First-principles data

Within HSE06 on r²SCAN geometries, an O atom (bonded to 2 In and 1 Ga; to 3 In and 1 Ga without the defect; 2.81 Å from the defect) at interstitial H (charge -1; as H on metal; nearest metals In at 2.0 Å, In at 2.0 Å, In at 2.8 Å, In at 2.9 Å and In at 3.0 Å) in amorphous 3:1:1 indium-gallium-zinc oxide (remark: such values missed their lab check; a learned potential made the glass; usually not the lowest form at this charge; includes a lasting rearrangement of the glass) is found to have an oxygen-17 quadrupolar coupling C_Q of -1.75 MHz.
An O atom (bonded to 2 In and 1 Ga at 1.85 to 2.14 Å) in a-InGaZnO4 (cooling rate 3 K/ps) (quenched, defect-free, sample ID 5) was studied in HSE06 on r²SCAN geometries (remark: such values missed their lab check; a learned potential made the glass; the sign means little, as η is near 1), where its oxygen-17 quadrupolar coupling C_Q equals 5.59 MHz.
An O atom (bonded to 1 In and 3 Zn; 3.74 Å from the defect) at interstitial H (charge -1; as a hydroxyl; nearest metals Zn at 2.5 Å, Zn at 2.5 Å, In at 2.5 Å, Zn at 2.6 Å and Zn at 2.8 Å) in amorphous In-Zn-O with In:Zn = 1:2 was studied in r2SCAN meta-GGA (remark: such values missed their lab check; a learned potential made the glass; metals trap two of the electrons, and in HSE06 such forms are almost never as stable as charge +1), where its oxygen-17 quadrupolar coupling C_Q equals 2.17 MHz and its η_Q equals 0.52.
An O atom (bonded to 4 Zn; 3.13 Å from the defect) at an O vacancy (charge +2; the missing O was bonded to 4 Zn; nearest metals Zn at 1.9 Å, Zn at 2.0 Å, Zn at 2.1 Å, Zn at 2.5 Å and Zn at 2.9 Å) in amorphous In-Zn oxide (In:Zn = 1:5) was studied in HSE06 on r²SCAN geometries (remark: such values missed their lab check; a learned potential made the glass), where its oxygen-17 quadrupolar coupling C_Q equals -2.06 MHz.
An O atom (bonded to 3 In and 1 Ga; to 2 In and 1 Ga without the defect; 2.48 Å from the defect) at an O vacancy (charge +2; the missing O was bonded to 2 In and 1 Ga; nearest metals In at 2.1 Å, Ga at 2.5 Å, In at 2.6 Å, In at 3.2 Å and In at 3.3 Å) in amorphous In-Ga-O with In:Ga = 1:1 was studied in HSE06 on r²SCAN geometries (remark: such values missed their lab check; a learned potential made the glass; includes a lasting rearrangement of the glass), where its oxygen-17 quadrupolar coupling C_Q equals 3.78 MHz.
An O atom (bonded to 2 In and 1 Ga; 2.07 Å from the defect) at an O vacancy (charge +2; the missing O was bonded to 3 In and 1 Ga; nearest metals Ga at 2.1 Å, In at 2.5 Å, In at 2.5 Å, In at 2.6 Å and Zn at 2.8 Å) in amorphous 4:1:1 indium-gallium-zinc oxide was studied in HSE06 on r²SCAN geometries (remark: such values missed their lab check; a learned potential made the glass), where its oxygen-17 quadrupolar coupling C_Q equals 4.18 MHz.
An O atom (bonded to 1 In and 2 Ga; 2.42 Å from the defect) at an O vacancy holding two H (charge 0; as two H on metals; the missing O was bonded to 1 In and 2 Ga; nearest metals Ga at 1.8 Å, In at 2.2 Å, Ga at 2.5 Å, Ga at 2.9 Å and Ga at 3.5 Å) in amorphous In-Ga-O with In:Ga = 3:1 was studied in HSE06 on r²SCAN geometries (remark: such values missed their lab check; a learned potential made the glass), where its oxygen-17 quadrupolar coupling C_Q equals 6.49 MHz.
Within r2SCAN meta-GGA, an O atom (bonded to 2 In and 1 Ga at 1.89 to 2.19 Å) in amorphous 2:1:1 indium-gallium-zinc oxide (quenched, defect-free, sample ID 4) (remark: such values missed their lab check; a learned potential made the glass; the sign means little, as η is near 1) is found to have an oxygen-17 quadrupolar coupling C_Q of 4.97 MHz and a η_Q of 0.96.
Within LAK on r²SCAN geometries, an O atom (bonded to 2 In and 1 Ga at 1.88 to 2.40 Å) in amorphous 10:1:1 indium-gallium-zinc oxide (quenched, defect-free, sample ID 4) (remark: such values missed their lab check; a learned potential made the glass) is found to have an oxygen-17 quadrupolar coupling C_Q of 3.32 MHz.
An O atom (bonded to 1 In and 2 Zn; to 2 In and 1 Zn without the defect; 3.25 Å from the defect) at an O vacancy holding one H (charge -1; as H on metal; the missing O was bonded to 1 In, 1 Ga and 2 Zn; nearest metals Ga at 1.5 Å, In at 1.9 Å, Zn at 2.2 Å, In at 3.0 Å and In at 3.6 Å) in amorphous 2:1:2 indium-gallium-zinc oxide was studied in HSE06 on r²SCAN geometries (remark: such values missed their lab check; a learned potential made the glass; metals trap two of the electrons, and in HSE06 such forms are almost never as stable as charge +1), where its oxygen-17 quadrupolar coupling C_Q equals -2.58 MHz.
Within r2SCAN meta-GGA, an O atom (neighbours Ga at 1.85 Å (which has 4 O), Zn at 1.90 Å (4 O), Ga at 2.09 Å (5 O); 3.48 Å from the defect) at an O vacancy (charge +2; the missing O was bonded to 3 Ga; nearest metals Ga at 1.7 Å, Ga at 1.9 Å, Zn at 3.1 Å, Zn at 3.3 Å and Ga at 3.4 Å) in amorphous 1:3:2 indium-gallium-zinc oxide (remark: such values missed their lab check; a learned potential made the glass; includes a lasting rearrangement of the glass) is found to have an oxygen-17 quadrupolar coupling C_Q of 4.13 MHz and a η_Q of 0.23.
Within HSE06 on r²SCAN geometries, an O atom (bonded to 4 In; 3.00 Å from the defect) at an O vacancy (charge 0; the missing O was bonded to 3 In; nearest metals In at 1.5 Å, In at 1.8 Å, In at 3.0 Å, In at 3.6 Å and In at 3.7 Å) in a-In2O3 (remark: such values missed their lab check; a learned potential made the glass) is found to have an oxygen-17 quadrupolar coupling C_Q of -2.80 MHz.